* non-crystalline Ga-Zn oxide of metal composition Ga:Zn = 5:1, Ga atom (bonded to 4 O; 3.28 Å from the defect) at an O vacancy (charge 0; the missing O was bonded to 3 Ga; nearest metals Ga at 1.6 Å, Ga at 1.6 Å, Ga at 2.3 Å, Ga at 3.3 Å and Ga at 3.7 Å): r²SCAN (remark: such values missed their lab check; a learned potential made the glass) ⁷¹Ga quadrupolar coupling constant C_Q 22.2 MHz, asymmetry parameter η of the electric field gradient tensor 0.31
* amorphous In-Ga-Zn oxide (In:Ga:Zn = 1:1:2), In atom (neighbours O at 2.03, 2.14, 2.18, 2.23, 2.26 and 2.55 Å; nearest metal Ga at 2.86 Å; 4.3 Å from the defect) at an O vacancy (charge +1; the missing O was bonded to 2 Ga and 1 Zn; nearest metals Ga at 1.5 Å, Ga at 1.8 Å, Zn at 2.0 Å, In at 3.2 Å and Zn at 3.2 Å): LAK on r2SCAN geometries (remark: a learned potential made the glass; the structure isn't a minimum in HSE06; this form is never the stable one in HSE06) s-orbital spin population in the atom's PAW sphere 0.002 electrons, spin-up minus spin-down p occupancy of the atom's PAW sphere 0.000 electrons, spin-up minus spin-down d occupation in the atom's PAW sphere 0.001 electrons
* amorphous-phase Ga2O3, O atom (bonded to 3 Ga; 2.66 Å from the defect) at an O vacancy holding one H (charge +1; as H on metal; the missing O was bonded to 4 Ga; nearest metals Ga at 1.8 Å, Ga at 2.1 Å, Ga at 2.2 Å, Ga at 2.3 Å and Ga at 3.4 Å): HSE06 on r2SCAN geometries (remark: such values missed their lab check; a learned potential made the glass) ¹⁷O QCC (C_Q) 5.81 MHz
* gaseous SiCl2(OMe2), name: dichloro(dimethyl ether)silicon: r2SCAN-D4//ωB97X-D3(BJ) (remark: not checked against measurements) vertical ionisation energy (VIE) 8.33 eV, adiabatic ionization energy (AIE) 7.41 eV, adiabatic EA (anion relaxes to weakly associated fragments) 0.93 eV, anion vertical detachment energy (anion consists of loosely bound fragments) 1.74 eV
* rutile-type TiO2–SnO2 superlattice with (100) interfaces, cation planes per layer: 3/1, stress: 0, space group: P2, axes: ideal rutile: r2SCAN+rVV10 (remark: not checked against measurements; functionals disagree on whether it's polar; undoped rutile TiO2 comes out much too soft) avg. Ti polar shift ∥ a 0.000 Å, polar displacement parallel to b averaged over titanium sites 0.000 Å, mean Ti polar displacement along the c axis 0.049 Å
* loss of one H atom from adsorbed CH2CHCHCH to the Ru(0001) surface, leaving CHCHCHCH* and H*: r2SCAN+rVV10//rev-vdW-DF2 (remark: the same calculation in rev-vdW-DF2 missed its lab check) energy barrier for the surface reaction from the adsorbed initial state 0.28 eV
* 4-atom Al cluster on θ-TaN(0001) with a full layer of NH in the sites of the next N, adsorbed without reacting with the surface: RPBE (remark: the same calculation in r2SCAN+rVV10 missed its lab check; rests on an intact structure that is metastable against reacting with the surface; an idealized termination) energy of the heaped or upright form less the flat-lying form -1.34 eV
* magnesium-doped wurtzite ZnO (50% of cation sites), (0001) film, in-plane biaxial strain -1%, a single quasi-random Zn24Mg24O48 configuration: DFT-LDA (remark: not checked against measurements) basal-plane static dielectric constant at fixed strain 6.84, static dielectric constant along c at fixed strain 7.69
* amorphous SiOCN with 11 at.% H (Si40O40N18C10H14 model), one Kr atom, most stable location in one simulation box, center-to-nearest-atom distance in undisturbed glass: 2.8 Å, shortest contact: Kr···H 2.80 Å: r2SCAN+rVV10 (remark: not checked against measurements; the glass is a bond-switching model) solution energy (relative to the free gas, negative if bound) -0.33 eV, zero-point energy (ZPE) contribution to the energy of solution 0.01 eV
* clean (110) surface of tungsten, reaction [C4H9O3P]H* + HfCp2Me2 → [C4H9O3P]Hf(C5H5)2Me* + CH4 (HfCp2Me2 = bis(cyclopentadienyl)dimethylhafnium) at a full inhibitor layer of butylphosphonic acid (bound by BuPO3H2 → PC4H10O3* + ½ H2; 5.4 per nm²), less one molecule per cell,, supercell area 1.48 nm², p_gas = 10 Pa: transition-state theory on r2SCAN+rVV10 (remark: not checked against measurements; its electronic state is in doubt; the reference layer relaxed to a lower form; with estimated vibrations) log10(net TOF / s⁻¹) at 150 °C, without competing reactions -18.4, log10(net TOF / s⁻¹) at 250 °C, without competing reactions -15.7, log10(net TOF / s⁻¹) at 350 °C, without competing reactions -13.8
* HCHO on the Si-terminated (021) facet of TiSi2 in the C49 structure (axis convention a < c < b): optB88-vdW//rev-vdW-DF2 (remark: the same calculation in rev-vdW-DF2 missed its lab check; the surface itself rearranges) ΔE_ads (negative for stable adsorption) -1.96 eV, energy of formation from CH4(g), H2O(g) and H2(g) 0.31 eV
* pristine molybdenum (110) substrate, C atom (in C12H11Mo; bonded to H, 2 C and Mo; one of 6 alike) of reacted Mo(C6H6)2 (split into C12H11Mo (on Mo) and H (on Mo)), adsorbed at a surface density of 0.89 × 10¹⁴ per cm²: RPBE ΔSCF on r2SCAN+rVV10 geometries (remark: not checked against measurements; other products may be lower) core-level C 1s binding-energy shift (relative to C bonded to H, 2 C and Mo in gaseous Mo(C6H6)2, after adding the adsorbate-free surface's work function) -0.94 eV
* gas-phase dissociative ionization e⁻ + Al(OEt)3 → Al(OEt)2 + OEt⁺ (rearranged) + 2 e⁻: B2GP-PLYP-D3(BJ)//ωB97X-D3(BJ) (remark: not checked against measurements) 0 K thermochemical threshold energy 11.20 eV
* rutile SnO2 in P4_2/mnm, No. 136, complex of an aluminum-for-tin substitution and an antimony-for-tin substitution (AlSn–SbSn), charge 0, atom: Al with 6 O at 1.93 to 2.02 Å, part of the defect: PBEsol ΔSCF on r2SCAN geometries (remark: such values missed their lab check, which had only other elements) Al 2p XPS chemical shift vs. Al on the Sn site (q = -1) 0.53 eV
* pair of neutral He and Ge atoms in vacuum, lowest-energy electronic state found: scalar-relativistic r2SCAN HOMO energy at 1.3 Å -4.88 eV, HOMO energy at 1.4 Å -4.79 eV, HOMO energy at 1.5 Å -4.73 eV, HOMO energy at 1.6 Å -4.68 eV, HOMO energy at 1.8 Å -4.64 eV, HOMO energy at 2 Å -4.63 eV
* zinc blende GaP in F-43m, No. 216, oxygen-for-phosphorus substitution (OP), defects of charge +1 at 1×10²⁰ cm⁻³, 300 K, single-mode relaxation time approximation, no scattering by free electrons or holes: HSE06 (partly with r2SCAN force constants) + T-matrix and Boltzmann transport (remark: the same calculation in r2SCAN missed its lab check on dopants that give free carriers; the defect's scattering is probably a little low) 50% accumulation frequency of the lattice thermal conductivity 1.4 THz, MFP below which phonons contribute 50% of the lattice thermal conductivity 350 nm
* amorphous SiO2 film surface with an areal OH density of 4.1/nm², bis(2,4-dimethylpentadienyl)ruthenium adsorbed, supercell area 1.45 nm², p_gas = 10 Pa: transition-state theory on HSE06-D3(BJ)//r2SCAN+rVV10 (remark: not checked against measurements; one patch of a glass that a learned potential made; the slab has a lower form) log₁₀ of the equilibrium fractional surface coverage of the undissociated molecule at 250 °C, reactions excluded -1.9
* Al1 N1 in P6_3mc, No. 186, wurtzite phase, under pure shear stress on the (10-11) plane in the [-12-10] direction: HSE06 on r2SCAN geometries (remark: on a coarse k-mesh that may miss the band edges) bandgap at the r2SCAN peak stress 4.53 eV
* transgranular (lattice) diffusion of Cd in fcc Cu: GGA-PBEsol (remark: the same calculation in r2SCAN missed its lab check) Cd_Cu–V_Cu pair migration barrier 0.82 eV
* gaseous Ru(PMe3)⁻, doublet, anion of: (trimethylphosphine)ruthenium: r2SCAN-D4//ωB97X-D3(BJ) Eel(quartet) − Eel(doublet) 0.45 eV
* anatase TiO2, (112) film at +1% biaxial strain, space group C2/c, the ideal anatase cell's axes a ≤ b, single domain at 0 K and fixed strain: r2SCAN+rVV10 with PBEsol's Born charges and ε∞ (remark: this method missed its lab check) orientationally averaged static dielectric constant 50.1, static εr perpendicular to the film surface 49.0, static dielectric constant ε0 in the a direction 60.9, static dielectric constant along b 60.9, static εr along c 28.5
* am-HfO2 with a surface OH concentration of 6.7 per nm², Cl atom (bonded to Zr, and to Hf of the surface; Cl-Zr 2.66 Å, Cl-surface Hf 2.68 Å) of intact adsorbed ZrCl4, adsorbed at a surface density of 0.84 × 10¹⁴ per cm²: HSE06 ΔSCF on r2SCAN+rVV10 geometries (remark: not checked against measurements; one small patch, and a learned potential made the glass; a bond of the surface opens) ΔBE(Cl 2p3/2) vs. Cl bonded to Zr in ZrCl4(g) -2.96 eV
* In2 La1 Rh1 in Cmcm, No. 63, DFT-r2SCAN optimised structure, a0 < c0 < b0: HSE06 + Boltzmann transport with a constant mean free path (remark: the same calculation in r2SCAN missed its lab check) ordinary Hall coefficient R0 at 295 K in a weak field parallel to a (negative for electron-like carriers) -2.10 ×10⁻¹⁰ m³/C, ordinary Hall coefficient R0 at 295 K in a weak field parallel to b (negative for electron-like carriers) 4.92 ×10⁻¹⁰ m³/C, ordinary part of the weak-field Hall coefficient at 295 K for H//c (RH < 0 if electron-like) 1.59 ×10⁻¹⁰ m³/C, ordinary ⟨RH⟩ (295 K, B → 0, orientation average) 1.47 ×10⁻¹⁰ m³/C
* the aqueous equilibrium [Co(C3H2O4)(H2O)4] ⇌ [Co(C3H2O4)(OH)(H2O)3]⁻ + H⁺, ligand, in any protonation state: malonate: r2SCAN-D4/SMD//B3LYP-D4 with 12 explicit outer waters (remark: the same calculation in ωB97M-V/SMD missed its lab check; the method's mean absolute error on like measurements is 2.6 log units) negative base-10 logarithm of the acid dissociation constant at 25 °C 7.1